{"formula": "monoclinic Ag2Te2S (001)", "sg": "C2/m", "xc": "BEEF-vdW, on RPBE's structures", "remark": "relaxed again to a c axis 28% longer than its try's", "adsorption energy of H by BEEF-vdW [eV]": 0.07, "adsorption energy of S by BEEF-vdW [eV]": 0.39, "adsorption energy of H less that of S by BEEF-vdW [eV]": -0.32}
{"formula": "orthorhombic LuPt2Ge (130)", "sg": "Cmcm", "xc": "BEEF-vdW, on RPBE's structures", "adsorption energy of H by BEEF-vdW [eV]": -0.34}